BeZnTe2 (space group Pmn21, #31), V_{Te}, site 2a at 0 0.1 0.38
functional: HSE06
remark: further charges may be stable
(2+/0) charge transition level above the VBM: 0.50 eV
(2+/0) charge transition level below the CBM: 2.07 eV
(0/2-) charge transition level above the VBM: 1.71 eV
(0/2-) charge transition level below the CBM: 0.86 eV

cubic Y2O3 (space group Ia-3, #206), nearest-neighbor F_{O}–Hf_{Y} pair
functional: PBE0
(2+/0) charge transition level above the VBM: 5.03 eV
(0/-) charge transition level above the VBM: 5.80 eV
(-/2-) charge transition level above the VBM: 5.92 eV

Cd2SO6H2 (space group C2/c, #15), Li_{i}
functional: HSE06
remark: further charges may be stable
(+/0) charge transition level above the VBM: 4.47 eV
(+/0) charge transition level below the CBM: 0.10 eV

sillenite TiBi12O20, Al_{Ti}
functional: r2SCAN with HSE06 band edges
(0/-) charge transition level above the VBM: 0.51 eV
(0/-) charge transition level below the CBM: 3.02 eV

In2Cu2TeS3 (space group C2, #5), Mg_{Cu}
functional: r2SCAN with HSE06 band edges
(+/0) charge transition level above the VBM: 1.03 eV
(+/0) charge transition level below the CBM: 0.01 eV

kesterite ZnCu2GeS4 (space group I-4, #82), Zn_{Ge}
functional: r2SCAN with HSE06 band edges
(0/-) charge transition level above the VBM: 0.10 eV
(0/-) charge transition level below the CBM: 1.81 eV
(-/2-) charge transition level above the VBM: 0.51 eV
(-/2-) charge transition level below the CBM: 1.39 eV

HfBa2O4 (space group I4/mmm, #139), Ba_{Hf}
functional: HSE06
(0/2-) charge transition level above the VBM: 1.73 eV
(0/2-) charge transition level below the CBM: 3.13 eV

NaInSnS4 (space group I-4), S vacancy
functional: DD-RSH-CAM
remark: further charges may be stable
(2+/0) charge transition level above the VBM: 1.70 eV
(2+/0) charge transition level below the CBM: 2.25 eV
(0/2-) charge transition level above the VBM: 3.55 eV
(0/2-) charge transition level below the CBM: 0.40 eV

ScTeO3F (space group Pnna, #52), O_{F}
functional: r2SCAN with HSE06 band edges
remark: further charges may be stable
(0/-) charge transition level above the VBM: 1.14 eV
(0/-) charge transition level below the CBM: 3.46 eV

Zn3SeS2 (space group Cc, #9), Se_{Zn}, site 4a at 0.02 0.41 0.01
functional: r2SCAN with HSE06 band edges
(2+/+) charge transition level above the VBM: 0.29 eV
(2+/+) charge transition level below the CBM: 2.69 eV
(+/0) charge transition level above the VBM: 0.90 eV
(+/0) charge transition level below the CBM: 2.08 eV
(0/-) charge transition level above the VBM: 2.00 eV
(0/-) charge transition level below the CBM: 0.99 eV

InTaP2O12S (space group Cc, #9), F_{O}, site 4a at 0.49 0.4 0.68
functional: r2SCAN with HSE06 band edges
remark: further charges may be stable
(+/0) charge transition level above the VBM: 3.64 eV
(+/0) charge transition level below the CBM: 1.40 eV

HfS3 (space group P21/m, #11), As_{S}, site 2e at 0.03 0.25 0.83
functional: DD-RSH-CAM
(3+/2+) charge transition level above the VBM: 0.46 eV
(3+/2+) charge transition level below the CBM: 1.79 eV
(2+/+) charge transition level above the VBM: 0.63 eV
(2+/+) charge transition level below the CBM: 1.62 eV
(+/0) charge transition level above the VBM: 1.28 eV
(+/0) charge transition level below the CBM: 0.97 eV

AgCaSb (space group Pnma, #62), Sr_{Ag}
functional: r2SCAN with HSE06 band edges
remark: further charges may be stable
(+/0) charge transition level above the VBM: 0.40 eV
(+/0) charge transition level below the CBM: 0.02 eV

SrGa2Si2O8 (space group C2/c), Cr on Ga's site, site 8f at 0.13 0.07 0.88
functional: r2SCAN with HSE06 band edges
(3+/2+) charge transition level above the VBM: 0.22 eV
(3+/2+) charge transition level below the CBM: 5.64 eV
(2+/+) charge transition level above the VBM: 1.12 eV
(2+/+) charge transition level below the CBM: 4.74 eV
(+/0) charge transition level above the VBM: 3.26 eV
(+/0) charge transition level below the CBM: 2.60 eV

BeAg2SiSe4 (space group I-4, #82), P_{Si}
functional: r2SCAN with HSE06 band edges
(+/0) charge transition level above the VBM: 1.47 eV
(+/0) charge transition level below the CBM: 0.97 eV
(0/-) charge transition level above the VBM: 1.75 eV
(0/-) charge transition level below the CBM: 0.69 eV

AgBa2Sb (space group Fm-3m, #225), Se_{Sb}
functional: r2SCAN+rVV10 with HSE06 band edges
(+/0) charge transition level above the VBM: 0.47 eV
(+/0) charge transition level below the CBM: 0.00 eV